Simulation summary

theta-Al2O3 in C2/m, vacancy of Al next to interstitial H, charge +1, spin 3/2, on the Al site with 4 O at a mean 1.77 Å, about Cs symmetry, nucleus: O with 3 Al at 1.80 to 1.94 Å, 3.0 Å from the atom with the most spin, mean of 2 alike | HSE06 | isotropic ¹⁷O hyperfine coupling a -14.0 MHz | axial ¹⁷O hyperfine coupling b (A∥ = a + 2b) -26.4 MHz | quadrupole coupling eQVzz/h of ¹⁷O -6.67 MHz | field-gradient asymmetry η 0.42 | net spin on the atom (in its Voronoi cell) 0.481 electrons | net s spin on the atom (in its PAW sphere) 0.009 electrons
Hf–N hydrolysis step in wet etching of surface-oxidized hafnium nitride by pure water (HfF3-NH2 cluster), 3 further explicit waters, in pure water, hydrolysis | r2SCAN-D4/SMD//B3LYP-D4 (remark: this method missed its lab check; includes the metal's uptake of water; the metal may hold too few waters) | Gibbs energy of the reactant complex relative to the separated reactants (25 °C) -156.1 kJ/mol | Gibbs energy of the transition state relative to the separated reactants (Hf-N breaks, 25 °C) -112.0 kJ/mol | Gibbs energy of the product complex relative to the separated reactants (25 °C) -163.8 kJ/mol
transition state of the gas-phase ligand exchange SiH2F2 + SiH4 → SiH3F + SiH3F, singlet path | ωB97X-D3(BJ) | Si-F distance (forming bond) 1.90 Å | Si-F Mayer bond order (forming bond) 0.49
a 5-atom Mn cluster on bare Si(100), with buckled dimers (p(2×2)), lowest form found, unreacted with the surface | PBEsol (remark: the same calculation in r2SCAN+rVV10 missed its lab check; an atom lies within the surface; the flat form isn't level) | binding energy per atom against free atoms (positive if bound) 3.67 eV